Computed values

Compound, System, Theory, Result
gaseous MgCpH, -, PBE0-D3(BJ), dipole moment 1.22 D; HOMO energy -7.03 eV; computed HOMO-LUMO gap 6.78 eV; zero-point energy 233.4 kJ/mol; standard entropy at 298 K 300 J/(mol K); harmonic wavenumber of the strongest infrared band 311 cm-1
gaseous Nb(NtBu)H, name: (tert-butylimido)hydridoniobium, ωB97M-V without VV10//ωB97X-D3(BJ), dipole moment 2.75 D
gaseous SiHEt3, -, PBE0-D3(BJ), dipole moment 0.61 D; HOMO energy -7.83 eV; computed HOMO-LUMO gap 7.64 eV; zero-point energy 539.5 kJ/mol; standard entropy at 298 K 425 J/(mol K); harmonic wavenumber of the strongest infrared band 3109 cm-1
gaseous Al(SiHCl2)(CH3)Cl, -, ωB97X-D3(BJ), dipole moment 1.42 D